First-principles data

Compound, Method, Remark, Result, experiment
SiC₂N₄(110) grown on CuInS₂(110), r2SCAN+rVV10, -, work of separation 0.365 J/m²; shortest distance across 2.12 Å; interface dipole -0.205 eV, -
C2/m TaTe2(20-1) on Fd-3m MgAl2O4(111), r2SCAN+rVV10, this method failed a lab check: work of separation, work of separation 0.929 J/m², -
cubic ZnS(110) grown on Bi₂O₃(010), r2SCAN+rVV10, -, work of separation 0.619 J/m²; shortest distance across 1.97 Å; interface dipole 1.22 eV, -
Ta₂O₅(100) grown on RbAgO(101), r2SCAN+rVV10, -, work of separation 0.850 J/m²; shortest distance across 1.93 Å; interface dipole 2.91 eV, -
As₂Te₃(100) grown on RbErS₂(0001), r2SCAN+rVV10, -, work of separation 0.228 J/m²; shortest distance across 3.60 Å; interface dipole 2.39 eV, -
MgO₂H₂(0001) grown on CaMg₂Sb₂(0001), r2SCAN+rVV10, -, work of separation 0.553 J/m²; shortest distance across 2.18 Å; interface dipole -3.03 eV, -
Nb(110) on Sn-ended Zr2SnC(0001) (211 MAX structure), r2SCAN+rVV10, -, work of separation 3.32 J/m²; work of adhesion (at most twice the metal's surface energy) 3.32 J/m²; contact angle 70.2 degrees; spacing 2.38 Å, -
"AgBr(110) grown on IrP₃(110), lattice match 2", r2SCAN+rVV10, -, work of separation 1.27 J/m²; shortest distance across 2.39 Å; interface dipole 0.539 eV, -
CaO(100) grown on CdSiAs₂(110), r2SCAN+rVV10, -, work of separation 0.431 J/m²; shortest distance across 1.94 Å; interface dipole -1.43 eV, -
YGa₂(0001) grown on Cu₂SiS₃(010), r2SCAN+rVV10, this method failed a lab check: work of separation, work of separation 2.25 J/m², -
Fm-3m NbN(100) on Fm-3m ThO2(110), r2SCAN+rVV10, this method failed a lab check: work of separation, work of separation 1.21 J/m², -
Pd(001) on a MgO(110) substrate, r2SCAN+rVV10, this method failed a lab check: a work of adhesion's change between two substrates, work of separation 1.89 J/m²; work of adhesion (at most twice the metal's surface energy) 1.89 J/m²; contact angle 95.6 degrees, "Pd on MgO: work of adhesion 1.34 J/m² ((100) face, solid metal particles, ultrahigh vacuum, GISAXS particle shape)"
"InAs(110) grown on rhombohedral GeTe(112̄0), lattice match 2", r2SCAN+rVV10, -, work of separation 0.557 J/m²; shortest distance across 2.61 Å; interface dipole -0.205 eV, -
AlGaAs₂(112) [zincblende (110)] grown on LaGaO₃(100), r2SCAN+rVV10, -, work of separation 1.69 J/m²; shortest distance across 1.82 Å; interface dipole 1.72 eV, -
Fm-3m Rh(100) on Cmcm ZrSi(010), r2SCAN+rVV10, -, work of separation 6.32 J/m²; shortest distance across 2.41 Å; contact potential 0.598 eV, -
cubic CdS(110) grown on IrAs₃(110), r2SCAN+rVV10, -, work of separation 1.13 J/m²; shortest distance across 2.40 Å; interface dipole 0.617 eV, -
"Ca(110) grown on HfGe₂(010), lattice match 2", r2SCAN+rVV10, -, work of separation 2.37 J/m²; shortest distance across 2.98 Å; contact potential -2.23 eV, -
Cr₂AlC(101̄0) grown on rhombohedral BaTiO₃(112̄0), r2SCAN+rVV10, this method failed a lab check: work of separation, work of separation 1.08 J/m², -
NdRhO₃(100) grown on GdAlO₃(001), r2SCAN+rVV10, -, work of separation 3.65 J/m²; shortest distance across 1.94 Å; interface dipole -0.663 eV, -
"CoSi₂(111) grown on Hf₂S(101̄0), lattice match 4", r2SCAN+rVV10, -, work of separation 2.41 J/m²; shortest distance across 2.21 Å; contact potential 0.864 eV, -
BeTe(110) grown on CuInS₂(110), r2SCAN+rVV10, -, work of separation 1.33 J/m²; shortest distance across 2.07 Å; interface dipole -0.0120 eV, -
"Mo(111) grown on B(101̄1), lattice match 2", r2SCAN+rVV10, this method failed a lab check: work of separation, work of separation 4.09 J/m², -
Fm-3m Rb2PbCl6(100) on Pbca HfO2(010), r2SCAN+rVV10, -, work of separation 0.410 J/m²; shortest distance across 2.67 Å; interface dipole -1.93 eV, -
MnSb(101̄1) grown on PbClF(001), r2SCAN+rVV10, this method failed a lab check: work of separation, work of separation 0.628 J/m², -
Fe(100) grown on CoGa₃(100), r2SCAN+rVV10, -, work of separation 3.74 J/m²; shortest distance across 2.41 Å, -
Y₂SiO₅(201̄) grown on CdZnTe₂(100) [zincblende (110)], r2SCAN+rVV10, -, work of separation 0.574 J/m²; shortest distance across 1.90 Å; interface dipole -0.849 eV, -
In(110) grown on Cu₃Au(100), r2SCAN+rVV10, -, work of separation 2.21 J/m²; shortest distance across 2.62 Å; contact potential -0.499 eV, -
hexagonal Co(101̄1) grown on CdSnAs₂(110), r2SCAN+rVV10, this method failed a lab check: work of separation, work of separation 2.15 J/m², -
"Al(111) grown on ErNiSb(110), lattice match 2", r2SCAN+rVV10, this method failed a lab check: work of separation, work of separation 1.86 J/m², -
AlGaN₂(100) [wurtzite (11-20)] grown on LaTaO₄(001), r2SCAN+rVV10, -, work of separation 1.46 J/m²; shortest distance across 1.86 Å; interface dipole 1.80 eV, -
IrP₃(100) grown on BaSnO₃(100), r2SCAN+rVV10, -, work of separation 1.59 J/m²; shortest distance across 1.62 Å; interface dipole 1.38 eV, -
CoB(210) grown on Ac(100), r2SCAN+rVV10, -, work of separation 3.16 J/m²; shortest distance across 2.87 Å; contact potential 2.72 eV, -